First-principles data

Compound, Space group, Functional, Result
tetragonal YB, "P4/mmm, No. 123", r²SCAN, PDOS(EF) of yttrium 4d orbitals per eV per atom of Y 0.47; PDOS(EF) of boron 2p orbitals per eV per atom of B 0.15
tetragonal Mg₅Ir₂AgIn₂, "P4/mbm, No. 127", r²SCAN, PDOS(EF) of iridium 5d orbitals per eV per atom of Ir 0.33; PDOS(EF) of silver 4d orbitals per eV per atom of Ag 0.021; PDOS(EF) of indium 5s orbitals per eV per atom of In 0.055; PDOS(EF) of indium 5p orbitals per eV per atom of In 0.43
tetragonal CrNi₂Pd, "P4/mmm, No. 123", r²SCAN, PDOS(EF) of chromium 3d orbitals per eV per atom of Cr 1.15; PDOS(EF) of nickel 3d orbitals per eV per atom of Ni 0.88; PDOS(EF) of palladium 4d orbitals per eV per atom of Pd 0.41
Mg2CoAuN, P4/mmm, r²SCAN, PDOS(EF) of cobalt 3d orbitals per eV per atom of Co 0.54; PDOS(EF) of gold 5d orbitals per eV per atom of Au 0.032; PDOS(EF) of nitrogen 2p orbitals per eV per atom of N 0.16
orthorhombic Sr₅Pb₄, "Pnma, No. 62", r²SCAN, PDOS(EF) of strontium 4d orbitals per eV per atom of Sr 0.49; PDOS(EF) of lead 6s orbitals per eV per atom of Pb 0.007; PDOS(EF) of lead 6p orbitals per eV per atom of Pb 0.89
orthorhombic Ba₃Mg₃Ag₂, "Pnma, No. 62", r²SCAN, PDOS(EF) of barium 5d orbitals per eV per atom of Ba 0.96; PDOS(EF) of silver 4d orbitals per eV per atom of Ag 0.024
triclinic Au₁₀Ga₂Bi, "P1̄, No. 2", r²SCAN, PDOS(EF) of gold 5d orbitals per eV per atom of Au 0.084; PDOS(EF) of gallium 4s orbitals per eV per atom of Ga 0.12; PDOS(EF) of gallium 4p orbitals per eV per atom of Ga 0.31; PDOS(EF) of bismuth 6s orbitals per eV per atom of Bi 0.021; PDOS(EF) of bismuth 6p orbitals per eV per atom of Bi 0.76
monoclinic CaSc₂Zr₃N₆, "C2/m, No. 12", r²SCAN, PDOS(EF) of calcium 3d orbitals per eV per atom of Ca 0.13; PDOS(EF) of scandium 3d orbitals per eV per atom of Sc 0.32; PDOS(EF) of zirconium 4d orbitals per eV per atom of Zr 0.39; PDOS(EF) of nitrogen 2p orbitals per eV per atom of N 0.072
orthorhombic Hf₃NiC, "Cmcm, No. 63", r²SCAN, PDOS(EF) of hafnium 5d orbitals per eV per atom of Hf 0.70; PDOS(EF) of nickel 3d orbitals per eV per atom of Ni 0.51; PDOS(EF) of carbon 2p orbitals per eV per atom of C 0.092
hexagonal TbPt₂Sn, "P6₃/mmc, No. 194", r²SCAN, PDOS(EF) of terbium 5d orbitals per eV per atom of Tb 0.50; PDOS(EF) of platinum 5d orbitals per eV per atom of Pt 0.20; PDOS(EF) of tin 5s orbitals per eV per atom of Sn 0.034; PDOS(EF) of tin 5p orbitals per eV per atom of Sn 0.55
tetragonal MgHf₂Ru₅B₂, "P4/mbm, No. 127", r²SCAN, PDOS(EF) of hafnium 5d orbitals per eV per atom of Hf 0.58; PDOS(EF) of ruthenium 4d orbitals per eV per atom of Ru 1.10; PDOS(EF) of boron 2p orbitals per eV per atom of B 0.16
Sc6GaSe3S2, C2/m, r²SCAN, PDOS(EF) of scandium 3d orbitals per eV per atom of Sc 0.80; PDOS(EF) of gallium 4s orbitals per eV per atom of Ga 0.005; PDOS(EF) of gallium 4p orbitals per eV per atom of Ga 0.37; PDOS(EF) of selenium 4p orbitals per eV per atom of Se 0.077; PDOS(EF) of sulfur 3p orbitals per eV per atom of S 0.046